Computed values

| Crystal | Case | Method | Remark | Result |
|---|---|---|---|---|
| H2O2/HF oxidation of the Si-H bond in the SiGe cluster model SiH2(GeH3)-H, in water | +3 explicit H2O, [etchant] = 1 mol/L, preassociated, alternative to the lowest path, single-step oxidation | ωB97M-V/C-PCM//B3LYP-D4 | this method missed its lab check; probably too high, as this functional overestimates saddles with a long O-O bond | Gibbs free energy barrier at 25 °C (largest rise from the reactants or any preceding minimum) 172.6 kJ mol⁻¹ |
| the aqueous oxidation of the Ge-Ge bond of GeH(GeH3)2-GeH3 (a cluster model of germanium) by H2O2 with F⁻ | 3 further explicit waters, etchant at 1 mol/L, its parts already together, one-step oxidation | PBE0-D3(BJ)/SMD//B3LYP-D4 | this method missed its lab check; ωB97M-V's barriers for Ge and SiGe are far above those from measured etch rates | Gibbs free energy barrier at 25 °C (largest rise from the reactants or any preceding minimum) 152.7 kJ mol⁻¹; log10 of the Eyring rate constant per bond (s⁻¹) at 25 °C and 1 M preassociated etchant -14.0 |
| hydrolytic Si–N scission by the acid H3O⁺(aq) in a Si(NHSiH3)2(NH2)-NHSiH3 cluster representing silicon nitride | 1 M etchant, 3 more waters treated explicitly, associative channel, distinct from the lowest-lying path found | PBE0-D3(BJ)/SMD//B3LYP-D4 | this method missed its lab check; rough, as a constrained structure stands in for a saddle; ωB97M-V's Si-N barriers are far below those from measured etch rates | Gibbs free energy barrier at 25 °C (largest rise from the reactants or any preceding minimum) 37.5 kJ mol⁻¹ |
| hydrolysis of the Mo–O bond in the MoO3 cluster model MoO2(OH)-OMoO2OH by H2O in aqueous solution | 1 further explicit water, in pure water, hydrolysis | ωB97M-V/SMD//B3LYP-D4 | this method missed its lab check; the metal has fewer neighbors than in many solids, so may react far more easily than its film; the metal may hold too few waters; ωB97M-V's barriers on metals are below measured ones; forms with a further bridge, which can be much lower, were left out | Gibbs free energy barrier at 25 °C (largest rise from the reactants or any preceding minimum) 36.7 kJ mol⁻¹; log10 of the Eyring rate constant per bond (s⁻¹) in pure water at 25 °C 6.4 |
| aqueous cleavage of the Si-C bond of Si(OH)-CH2 at a corner of the cage Si4(CH2)6, whose other corners bear H (a cluster model of SiC) by water | cluster + 3 explicit waters, pure water medium, dissociative | r2SCAN-D4/SMD//B3LYP-D4 | this method missed its lab check | Gibbs free energy barrier at 25 °C (largest rise from the reactants or any preceding minimum) 182.8 kJ mol⁻¹; log10 of the Eyring rate constant per bond (s⁻¹) in pure water at 25 °C -19.2 |
| OH⁻-induced Si–H bond rupture in Si(SiH3)3-H (a molecular model of silicon) in aqueous media | without additional explicit water molecules, etchant 1 mol L⁻¹, associative route | r2SCAN-D4/SMD//B3LYP-D4 | this method missed its lab check; with so few waters the barrier may be far off | Gibbs free energy barrier at 25 °C (largest rise from the reactants or any preceding minimum) 42.1 kJ mol⁻¹; lg(k/s⁻¹) per bond from Eyring theory at 25 °C and c(etchant) = 1 mol/L 5.4 |
| the aqueous cleavage of the Hf-O bond of Hf(OH)3-OZr(OH)3 (a cluster model of doped or mixed HfO2) by H3PO4 | 3 further explicit waters, etchant at 1 mol/L, an alternative to the lowest path found, a path on which the metal first binds the new group | r2SCAN-D4/SMD//B3LYP-D4 | this method missed its lab check; a structure keeps a stray imaginary mode; the metal has fewer neighbors than in many solids, so may react far more easily than its film; the metal may hold too few waters; ωB97M-V's barriers on metals are below measured ones; forms with a further bridge, which can be much lower, were left out | Gibbs free energy barrier at 25 °C (largest rise from the reactants or any preceding minimum) 55.0 kJ mol⁻¹ |
| H3PO4-assisted hydrolysis of the B-O bond in B(OH)F-OSi(OH)3 (a borosilicate glass cluster model) in aqueous solution | 3 extra explicit H2O, [etchant] = 1 M, second alternative to the lowest path found, associative | ωB97M-V/SMD//B3LYP-D4 | this method missed its lab check | Gibbs free energy barrier at 25 °C (largest rise from the reactants or any preceding minimum) 58.7 kJ mol⁻¹ |